Calculated properties

At the SG4 level, orthorhombic HgCu$_{2}$GeS$_{2}$Te$_{2}$(110) (space group Fmm2, orthorhombic) (8.7 Å film) (remark: doubtful: the cells may differ in a second way, such as a distortion that only some of them made, so their differences needn't come from the stated change) shows a valence band maximum below the vacuum level of 4.62 eV.
At the SG4 level, monoclinic AuY$_{2}$P$_{2}$O(110) (space group C2/m, monoclinic) (11.5 Å film) shows a valence band maximum below the vacuum level of 3.26 eV.
According to DFT-PBEsol, a neutral chlorine vacancy in a sheet of AsSeCl (36-atom cell) (remark: doubtful) has a valence band maximum below the vacuum level of 4.63 eV.
According to HSEsol, the (001) surface of Rb2MgCl2Br2 (space group I4/mmm) (8.4 Å film) has a valence band maximum below the vacuum level of 6.88 eV.
At the rMS-RPBEl level, monoclinic Cd$_{2}$MgTe$_{3}$(010) (space group Cc, monoclinic) (20.6 Å film) shows a valence band maximum below the vacuum level of 5.37 eV.
According to DFT-PBEsol, a tellurium substitutional on sulfur (site 2 of 3) in a sheet of Pt$_{2}$HfS$_{3}$Se$_{3}$ (1 in 9) has a valence band maximum below the vacuum level of 5.30 eV.
At the DFT (r2SCAN) level, tetragonal TaNa$_{2}$CsS$_{4}$(100) (space group I$\bar{4}$2m, tetragonal) (10.8 Å film) shows a valence band maximum below the vacuum level of 6.03 eV.
At the rVV10 level, the (100) surface of beta-PbO2 (space group P42/mnm) (12.5 Å film) shows a valence band maximum below the vacuum level of 7.73 eV.
At the BLYP level, monoclinic ordered PbSe$_{0.75}$Te$_{0.25}$(001) (space group P2$_{1}$/m, monoclinic) (10.1 Å film) shows a valence band maximum below the vacuum level of 4.42 eV.
According to DFT-PBEsol, a sheet of CaI2 (space group R-3m) (1 layer) has a valence band maximum below the vacuum level of 6.75 eV.
At the HSE12s level, rhombohedral HgCd$_{4}$S$_{3}$Se$_{2}$(010) (space group R3m, rhombohedral) (8.4 Å film) shows a valence band maximum below the vacuum level of 6.48 eV.
At the DFT (r2SCAN) level, rhombohedral ScKSeTe(11$\bar{2}$0) (space group R3m, rhombohedral) (8.2 Å film) shows a valence band maximum below the vacuum level of 4.69 eV.
According to DFT-PBEsol, a (010) slab of Ga2SSeTe (space group Cm, monoclinic) (film thickness 9.7 Å) has a valence band maximum below the vacuum level of 5.41 eV.
According to DFT (r2SCAN), rhombohedral Bi$_{4}$Ga$_{4}$CdS(010) (space group R3m, rhombohedral) (4.4 Å film) has a valence band maximum below the vacuum level of 4.72 eV.
According to rVV10, an atomically thin sheet of monoclinic Cd$_{2}$MgCl$_{6}$ (space group C2/m, monoclinic) (1 layer) has a valence band maximum below the vacuum level of 8.08 eV.
According to DFT (r2SCAN), rhombohedral InSbSnS(11$\bar{2}$0) (space group R3m, rhombohedral) (7.1 Å film) has a valence band maximum below the vacuum level of 4.77 eV.
At the DFT (r2SCAN) level, the (100) surface of ScTaO4 (space group Pmn21) (3.9 Å film) shows a valence band maximum below the vacuum level of 7.94 eV.
According to DFT-PBEsol, cubic barium hexafluorostannate(001) (space group Fm$\bar{3}$m, cubic) (9.1 Å film) has a valence band maximum below the vacuum level of 8.99 eV.
At the DFT-PBEsol level, a thin film exposing the (001) face of MgNaRbO$_{2}$ (about 9 Å thick (on the ordered crystal's own axes), with Tl for the outermost Rb) shows a valence band maximum below the vacuum level of 4.00 eV.
According to HISS+SOC, orthorhombic BiSr$_{2}$RbO$_{5}$(100) (space group Immm, orthorhombic) (8.5 Å film) has a valence band maximum below the vacuum level of 5.76 eV.
According to DFT (LDA), vacancy-ordered double perovskite cesium hexabromostannate(111) (12.5 Å film) has a valence band maximum below the vacuum level of 6.51 eV.
At the DFT (r2SCAN) level, rhombohedral Ga$_{5}$NP$_{3}$As(11$\bar{2}$0) (space group R3m, rhombohedral) (5.6 Å film) shows a valence band maximum below the vacuum level of 5.42 eV.
According to DFT (r2SCAN), trigonal CdScCsBr$_{6}$(11$\bar{2}$0) (space group P312, trigonal) (14.0 Å film) has a valence band maximum below the vacuum level of 7.13 eV.
According to hybrid DFT (HSE06), an atomically thin sheet of PdN$_{2}$O$_{6}$ has a valence band maximum below the vacuum level of 8.35 eV.
At the DFT (r2SCAN) level, monoclinic SnSi$_{6}$C(010) (space group Cm, monoclinic) (3.6 Å film) shows a valence band maximum below the vacuum level of 4.91 eV.
At the r²SCAN+rVV10 level, the (11-20) surface of Ta2RuNiSi2 (space group R3m) (10.2 Å film) shows a valence band maximum below the vacuum level of 4.44 eV.
At the HISS level, the (010) surface of Mg2CdTe3 (space group Cc) (6.8 Å film) shows a valence band maximum below the vacuum level of 6.40 eV.
At the hybrid DFT (HSE06) level, tetragonal BiAgBa(100) (space group P4/nmm, tetragonal) (7.5 Å film) shows a valence band maximum below the vacuum level of 3.60 eV.
According to r²SCAN+D3(BJ), an atomically thin sheet of orthorhombic palladium phosphide sulfide (space group Pbcn, orthorhombic) (1 layer) has a valence band maximum below the vacuum level of 5.96 eV.
According to DFT-PBEsol, the (001) surface of FeAl3 (space group P42/mnm) (15.7 Å film) has a valence band maximum below the vacuum level of 3.91 eV.
At the HSE12 level, an atomically thin sheet of ZrSeTe (remark: doubtful) shows a valence band maximum below the vacuum level of 5.29 eV.
According to HSE03, the (100) surface of Rb4OBr2 (space group I4/mmm) (5.4 Å film) has a valence band maximum below the vacuum level of 2.94 eV.